DFT results

When COS on clean Ru(0001) (0.99 intact molecules per nm²) is calculated with vdW-DF2 (remark: at best metastable, as a reacted form is lower in r2SCAN+rVV10), the shortest bond length between an S atom of the adsorbate and an Ru atom of the surface is 2.65 Å.